First-principles data

ordered Mg₀.₅Zn₀.₅Se (Cm, monoclinic), +2.4% uniaxial strain along [001], other dimensions held by GLLB-SC -> direction-averaged hole mass m_h (harmonic mean) 0.466 mₑ
ordered In₀.₅Al₀.₅N (P3m1, trigonal), +0.75% biaxial strain in the (0001) plane by r2SCAN+rVV10 -> V/N 13.0 Å³ per atom
TiVC2 (Pmmm) by PBEsol -> volumetric mass density 5.300 g/cc, average nearest-neighbor distance ⟨d_NN⟩ 2.080 Å, lattice parameter a 2.840 Å, lattice parameter b 3.040 Å, lattice parameter c 4.457 Å, mean distance between the carbon site and the 12 closest atoms 2.473 Å
MnCoNi₆ (P4/mmm, tetragonal) by PET-OMat-S (machine-learned potential) -> C44 129.4 GPa